First-principles data

amorphous SiO2 (4.1 OH/nm²), etch step (*O)2Si(OH)2 + HF(g) + H2O(g) → (*O)2SiF(OH) + H2O(g) + H2O(g) (HF replacing OH, with H2O as the proton's relay), site with one Si atom initially bonded to four O atoms (1.60, 1.63, 1.64, 1.64 Å), 1.45 nm² surface cell | HSE06-D3(BJ)//r²SCAN+rVV10 (remark: r2SCAN+rVV10 missed its lab check on barriers; one patch of a glass that a learned potential made; one site of one small amorphous model; the surface is metastable, as it has a lower form) | reaction barrier with respect to the adsorbed reactant: 0.77 eV | relative energy of the transition state, with the separated reactants as zero: -0.59 eV | transition-state energy relative to the adsorbed products: 0.35 eV | overall barrier including desorption (largest rise from any state to a later one): 1.24 eV
Cl-terminated Si(100)-(2×1) (one Cl per dimer atom), etch step (*Si)2(*SiCl)SiCl + HF(g) → (*Si)2(*SiCl)SiF + HCl(g) (HF replacing Cl), cell area 1.18 nm² | HSE06-D3(BJ)//r²SCAN+rVV10 with a CCSD(T) cluster correction (remark: r2SCAN+rVV10 missed its lab check on barriers) | reaction barrier measured from the adsorbed initial state: 1.38 eV | transition-state energy minus the sum of the isolated reactant energies: 1.27 eV | backward activation energy E_a,b (adsorbed products as reference): 1.55 eV